Computed values

When interstitial Pd (Pd$_{i}$) in Al$_7$GaN$_8$ (#8) (alloy with an ordered atomic arrangement) is calculated with r²SCAN with HSE06 band edges (remark: a lower state may be missing; a charge may not be stable), the highest stable charge is 4 e.

When interstitial Si (Si$_{i}$) in clausthalite (lead monoselenide) is calculated with r²SCAN+rVV10 with HSE06 band edges (remark: a further charge may be stable; a lower state may be missing; this method missed its lab check), the highest stable charge is 4 e and the lowest stable charge is 0.00 e.

When Re at the W position (ReW) in tungstia (#14) is calculated with HSE06 (remark: a lower state may be missing; a further charge may be stable), the highest stable charge is 1 e and the lowest stable charge is -1 e.

We ran HSE06 on Bi at the S position (BiS) in Ge$_4$S$_3$Se (#2) (atomically ordered alloy, substitution at the 2i Wyckoff site, 3 neighbouring Ge atoms, average site–Ge distance 2.43 Å) (remark: not checked against measurements) and found that its highest stable charge is 1 e and its lowest stable charge is -1 e.

We ran HSE06 on Si at the Ga position (SiGa) in AlGa$_3$P$_4$ (#215) (alloy with an ordered atomic arrangement) (remark: this method missed its lab check) and found that its highest stable charge is 1 e and its lowest stable charge is 0.00 e.

When vanadium (V, which isn't a vacancy) on Ti's site in tetragonal BaTiO3 (P4mm) is calculated with r²SCAN with HSE06 band edges (remark: the perfect host is probably unstable at 0 K; this method missed its lab check), the highest stable charge is 1 e and the lowest stable charge is -2 e.

When N at the S position (NS) in galena (lead monosulfide) (#225) is calculated with HSE06 (remark: this method missed its lab check), the highest stable charge is 0.00 e and the lowest stable charge is -1 e.

When interstitial H (H$_{i}$) in luzonite AlAs$_4$Ga$_3$ (#215) (alloy with an ordered atomic arrangement) is calculated with DD-RSH-CAM (remark: a lower state may be missing; this method missed its lab check), the highest stable charge is 1 e and the lowest stable charge is -1 e.

We ran DD-RSH-CAM on O at the Te position (OTe) in CdMg$_3$Te$_4$ (#215) (alloy with an ordered atomic arrangement) (remark: a charge may not be stable) and found that its highest stable charge is 1 e.

We ran dielectric-dependent range-separated hybrid r²SCAN on F on S's site in free-standing monolayer MoS2 (2H) under 2% biaxial compression and found that its highest stable charge is 1 e and its lowest stable charge is -1 e.

When Ca at the Al position (CaAl) in zincblende aluminum monophosphide is calculated with r²SCAN with HSE06 band edges (remark: this method missed its lab check), the highest stable charge is 1 e and the lowest stable charge is -1 e.

When Ta at the Mg position (TaMg) in MgSe$_4$Zn$_3$ (#215) (alloy with an ordered atomic arrangement) is calculated with HSE06 (remark: a further charge may be stable), the highest stable charge is 3 e and the lowest stable charge is 0.00 e.